* reaction Si2H6* + F* → SiH3SiH2* + HF* on Ru/Si-terminated CsCl-type RuSi(110) precovered with 12.3 F per nm², 0.97 nm² of surface per periodic cell: optB88-vdW//rev-vdW-DF2 (remark: the same calculation in rev-vdW-DF2 missed its lab check on clean surfaces' barriers; the surface itself rearranges; the layer rearranges into a lower form than its reference; an adsorbed state may be short-lived; it may split as it lands; the layer has a lower arrangement that the search missed; may include a further rebuilding of the surface; only an estimate, as no saddle converged) activation barrier from the separately adsorbed reactants 1.52 eV
* Rh(CH2CHCH2)3 adsorbed on the Rh(111) surface precovered with 12.7 × 10^14 H atoms/cm², 1.57 nm² of surface per periodic cell: r2SCAN+rVV10//rev-vdW-DF2 (remark: the same calculation in rev-vdW-DF2 missed its lab check on clean surfaces; an adsorbed state may be short-lived; it may split as it lands; the slab's lower magnetic state isn't used; it binds differently on the clean surface) change in adsorption energy from the clean surface (positive if weaker) 0.78 eV